First-principles data

Within vdW-DF2, the AgPt3Ca4(10-10) surface [R-3m] (d_slab = 7.1 Å) is found to have a DOS within ~0.2 eV of E_F of 0.297 states/eV per atom.
A sheet of Ta2BSe2 [R-3m] (layer count 2) was studied in DFT-LDA, where its DOS within ~0.2 eV of E_F equals 0.358 states/eV per atom.
Ir2TaZr [P4/mmm] was studied in r2SCAN+SOC, where its DOS within ~0.2 eV of E_F equals 0.721 states/eV per atom and its mean carrier speed at the Fermi energy equals 3.969 10⁵ m/s.
Within r2SCAN meta-GGA, the In4Sc4Y5(101) surface [I4/m] (d_slab = 8.8 Å) is found to have a DOS within ~0.2 eV of E_F of 1.315 states/eV per atom.
The (10-10) surface of Pd6SnTe2 [P-62m] (19.3 Å film) was studied in DFT (PBEsol), where its DOS within ~0.2 eV of E_F equals 0.453 states/eV per atom.
Within DFT-LDA, Au4Ta [I4/mmm] is found to have a DOS within ~0.2 eV of E_F of 0.440 states/eV per atom.
the Cu4Pd7Ti(10-10) surface [P-3m1] (d_slab = 3.7 Å) was studied in DFT (PBEsol), where its DOS within ~0.2 eV of E_F equals 0.796 states/eV per atom.
Within HSE06 hybrid DFT, the PtRu5(11-20) surface [P-6m2] (d_slab = 8.1 Å) is found to have a DOS within ~0.2 eV of E_F of 0.852 states/eV per atom.
the Ni2LaMgAs2(10-10) surface [P-3m1] (d_slab = 10.7 Å) was studied in r2SCAN+rVV10, where its DOS within ~0.2 eV of E_F equals 0.504 states/eV per atom.
Within HSE06 hybrid DFT, the RhTi2(001) surface [I4/mmm] (d_slab = 19.4 Å) is found to have a DOS within ~0.2 eV of E_F of 0.693 states/eV per atom.
The (100) surface of Sc5Sb4S [I4/mmm] (4.0 Å film) was studied in HSE06 hybrid DFT, where its DOS within ~0.2 eV of E_F equals 0.289 states/eV per atom.
Within DFT-LDA, a sheet of Cr2Te2BrI [Pmm2] (1-layer) is found to have a DOS within ~0.2 eV of E_F of 0.311 states/eV per atom, a spin polarization near E_F of 77.22 % and a largest local magnetic moment (spin contribution) of 3.093 μB.
the Fe3N2(100) surface [Pnma] (d_slab = 8.5 Å) was studied in DFT (PBEsol) (remark: doubtful), where its DOS within ~0.2 eV of E_F equals 0.796 states/eV per atom, its spin polarization near E_F equals -14.73 % and its largest local magnetic moment (spin contribution) equals 1.759 μB.
the FeB-type ZrGe(110) surface (d_slab = 6.8 Å) was studied in BEEF-vdW, where its DOS within ~0.2 eV of E_F equals 0.682 states/eV per atom.
Within HSE06 hybrid DFT, ZnBa2 [I4/mcm] is found to have a DOS within ~0.2 eV of E_F of 0.852 states/eV per atom.
Within DFT (PBEsol), the Bi2Ti2Sr2OF2(100) surface [I4/mmm] (d_slab = 6.1 Å) (remark: doubtful) is found to have a DOS within ~0.2 eV of E_F of 0.510 states/eV per atom.
Within HSE06 hybrid DFT, the Mo2Zr2C3(11-20) surface [R3m] (d_slab = 4.7 Å) is found to have a DOS within ~0.2 eV of E_F of 0.368 states/eV per atom.
Within HSE06 hybrid DFT, the (110) surface of Hf2FeCu [P4/mmm] (6.6 Å film) (remark: doubtful) is found to have a DOS within ~0.2 eV of E_F of 0.569 states/eV per atom.
the Au8Cr(100) surface [I4/mmm] (d_slab = 8.6 Å) was studied in HSE06 hybrid DFT, where its DOS within ~0.2 eV of E_F equals 0.282 states/eV per atom, its spin polarization near E_F equals 10.45 % and its largest local magnetic moment (spin contribution) equals 4.085 μB.
A (10-11) film of Ta5Nb2Ni6 (about 8 Å thick (on the ordered crystal's own axes)) was studied in HISS, where its DOS within ~0.2 eV of E_F equals 0.611 states/eV per atom.
the IrSc2Mg(110) surface [P4/mmm] (d_slab = 4.4 Å) was studied in r2SCAN+SOC, where its DOS within ~0.2 eV of E_F equals 0.835 states/eV per atom.
Within r2SCAN meta-GGA, a (100) film of Al3PdSr (around 13 Å in thickness) (remark: doubtful) is found to have a DOS within ~0.2 eV of E_F of 0.457 states/eV per atom.
Within optB88-vdW, V2NbC [Cmcm] is found to have a DOS within ~0.2 eV of E_F of 0.524 states/eV per atom.
the PtMg2Sr(11-20) surface [R3m] (d_slab = 11.5 Å) was studied in r2SCAN meta-GGA (remark: doubtful), where its DOS within ~0.2 eV of E_F equals 0.456 states/eV per atom.